compound	space group	system	method	remark	result
gas-phase Rh(hfac)(CO) + CH₄ oxidative addition yielding RhH(hfac)(CH₃)(CO)	-	hfac: hexafluoroacetylacetonate	PBE0-D3(BJ)//ωB97X-D3(BJ)	the same calculation in ωB97M-V missed its lab check on activation energies	relative enthalpy ΔH of the singlet TS in step 2 of 2 at 298 K (separated reactants as zero) -34.0 kJ mol⁻¹
wurtzite-type AlN with strontium substituted on 25% and tin on 25% of the cation sites	-	fully relaxed Al₂₄Sr₁₂Sn₁₂N₄₈ supercell, one special quasi-random structure	HSE06	the same calculation in r2SCAN+rVV10 missed its lab check	electronic dielectric constant in the basal plane 5.13; εzz^∞ (z ∥ c) 5.26
zinc blende ZnSe	F4̄3m	Sc dopant on a Zn site (ScZn), each chemical potential set to the energy per atom of the pure element	r²SCAN with HSE06 band edges	not checked against measurements	formation energy ΔEf with the Fermi level at the center of the bandgap -1.73 eV; stable charge state q at midgap EF 1 e
amorphous In-Ga oxide (In:Ga = 1:5)	-	O atom (neighbours Ga at 1.92 Å (which has 3 O), In at 2.13 Å (6 O); H at 0.982 Å; 0.98 Å from the defect) at an O vacancy with one H 3.1 Å away (charge 0; as a hydroxyl; the missing O was bonded to 1 In and 2 Ga; the metals nearest to the vacant site are Ga at 1.5 Å, Ga at 1.5 Å, Ga at 3.0 Å, In at 3.0 Å and In at 3.4 Å)	HSE06 on r²SCAN geometries	a learned potential made the glass; this form is never the stable one in HSE06	spin-up minus spin-down s-electron count in the atomic PAW sphere 0.006 electrons; p-projected spin density integrated over the atomic PAW sphere 0.060 electrons
bare θ-TaN(0001), ending in Ta	-	surface Ta atom (bonded to 3 N, and to Cl of the adsorbate; level with the adsorbate-free surface's top heavy atom; one of 5 alike) beside reacted HfCl4 (split into Cl2Hf (on Ta) and 2 × Cl (on Ta)), θ = 1.12 nm⁻²	RPBE ΔSCF on r²SCAN+rVV10 geometries	its lab check passed, but had no case like this; the surface is metastable, as it has a lower form; its calibration, in a metal, may not carry over; other products may be lower	BE(Ta 4f7/2) relative to the Fermi edge with single-line experimental calibration 22.72 eV
hydroxylated (101) face of α-cristobalite SiO₂ with 4.9 OH nm⁻² present as single silanols	-	band of the O-H stretch of weakly hydrogen-bonded OH bonded to Si (the higher in wavenumber of 2 such; 2 modes per cell) at the reacting site before the step O-H* + Hf(MeCp)2Me(OMe) → O-Hf(MeCp)2Me* + MeOH, cell area 1.6 nm²	PBEsol	-	mean bond distance of the stretching bonds 0.979 Å
isolated Au adatom on Mg(0001)	-	-	r²SCAN+rVV10	-	closest Mg separation at the energetically most favourable adsorption site 2.58 Å; adatom height at the lowest-energy site, relative to the outermost atom of the clean surface 1.60 Å; magnitude of the adatom's Hirshfeld magnetic moment (spin only) at the lowest-energy site 0.00 Bohr magnetons; energy in the hcp hollow less that in the fcc hollow -0.014 eV
polar Pca2₁ phase of Hf₀.₂₅Zr₀.₇₅O₂ with 6.25 cat.% Si	-	fully relaxed Zr₂₃Hf₇Si₂O₆₄ supercell, one special quasi-random structure	HSE06	not checked against measurements; the polar phase is strongly distorted; a more distorted form of the stress-free polar phase is lower	average high-frequency dielectric constant ε∞ 4.53
YPt₂Si₂	I4/mmm	-	PBEsol	not checked against measurements; the lattice has imaginary phonons at 295 K in one or more functionals	ballistic conductance per unit area across the (001) plane 0.739 ×10¹⁵ S/m²; ballistic conductance per unit area across the (100) plane 0.629 ×10¹⁵ S/m²; ballistic conductance per unit area across the (110) plane 0.612 ×10¹⁵ S/m²; ballistic conductance per unit area across the (101) plane 0.666 ×10¹⁵ S/m²; ballistic conductance per unit area across the (111) plane 0.631 ×10¹⁵ S/m²; orientation-averaged ballistic conductance per unit area 0.679 ×10¹⁵ S/m²
MgO	Fm-3m	Hf on Mg's site, charge 0, spin 1, about C2h symmetry, nucleus: O with 5 Mg at 2.04 to 2.13 Å and 1 Hf at 2.19 Å, 2.19 Å from the atom with the most spin, mean of 2 alike	HSE06	-	isotropic part of the ¹⁷O hyperfine tensor -8.54 MHz; anisotropic ¹⁷O hyperfine coupling constant b (A∥ = a + 2b) -3.38 MHz; nuclear quadrupole coupling constant of ¹⁷O -0.94 MHz; EFG asymmetry (Vxx − Vyy)/Vzz 0.88; Voronoi spin population of the atom 0.076 electrons; site-projected net spin of s character (PAW sphere) 0.002 electrons
elementary step HCHO* → HCO* + H* on Rh(111) precovered with 1.9 cyclopentadienyl groups per nm²	-	surface cell area 1.57 nm²	RPBE//rev-vdW-DF2	-	activation energy (Ea) relative to the adsorbed reactant state 0.13 eV; reverse reaction barrier with respect to separately adsorbed products 0.59 eV
otherwise clean GaN(101̄0) surface	-	reaction GaCl2* → GaCl* + Cl* (decomposition of an adsorbed fragment; the group's Cl moves to a surface N atom that is two bonds from its site, and its Ga atom bonds to a surface Ga atom that is three or more bonds from its site) at two bonded surface atoms (Ga-H and N-GaCl2), 1.32 nm² surface cell	transition-state theory on RPBE//r²SCAN+rVV10	r2SCAN+rVV10 missed its lab check on barriers; a higher saddle may lie on the way; a spin crossing wasn't calculated; the surface rearranged as it relaxed	log k (base 10, s⁻¹), 700 °C 0.4; log k (base 10, s⁻¹), 900 °C 2.6; log k (base 10, s⁻¹), 1100 °C 4.2